| crystal | space group | system | theory | result |
|---|---|---|---|---|
| (11-20)-oriented Cd4SnS4Se surface | #160 | 7.8 Å thin film | PBEsol | specific surface energy 0.52 J/m² |
| La2GeI2 | #166 | free-standing 2D crystal, layer number N = 1 | HISS | calculated band-gap energy 0.87 eV |
| Pd6Zn2B | - | (111)-oriented film, approximately 9 Å thick, indexed in the ordered unit cell, with Rh on the outermost Pd sites | v2-sregTM | WF 4.90 eV |
| In2AlGa2P3S3 | Pmm2 | - | r2SCAN | incompressibility 53 GPa |
| PtO2 | Pa-3 | (001) surface, 7.4 Å film | r2SCAN | E_vac − E_CBM 6.57 eV |
| NbRu3Si2 | #123 | molybdenum incorporated on the niobium sublattice, 1/4 substitution | r2SCAN+D3(BJ) | substitution energy 0.50 eV |
| (10-10)-oriented Pd2NiAu surface | #166 | 4.0 Å thin film | HISS | WF 4.92 eV |
| hexagonal Fe3Sn | - | silicon incorporated on the tin sublattice, 16.7% Si doping | PBEsol | density of states within about 0.4 eV of the Fermi energy 0.807 states/eV per atom; DOS spin polarization near EF -29.47 %; total spin magnetic moment of the cell 38.54 Bohr magnetons; largest on-site spin moment 2.205 Bohr magnetons |